With HSE06 on r²SCAN geometries, we obtain for α-Ga2O3 (R-3c) doped with Mo on 3.12% of the Ga sites (1.3×10²¹ cm⁻³) (periodic array of neutral dopants, at the undoped r2SCAN lattice, no spin-orbit coupling) (remark: not checked against measurements; other states lie between the host-like edges) a calculated bandgap shift upon doping, measured between the host-like band edges of 0.136 eV and an energy separation of filled and empty bands in the doped crystal at the calculated k-points of 1.894 eV.